PET-OMat-S (machine-learned potential) predicts that Eu2O2Se [P-3m1] (uniaxial strain ∥ [11-20]: +4.5%) has a V/N of 19.6 Å³/atom. DFT (r2SCAN) predicts that ZrNb3O6 [R-3] has an enthalpy of formation of -2.93 eV per atom. OFR2 gives KScIn2Br6 [R3] a hole eff. mass (directional harmonic avg.) of 1.629 m₀. DFT (r2SCAN) predicts that Y5HfN6 [C2/m] has a calculated band gap Eg of 0.00 eV.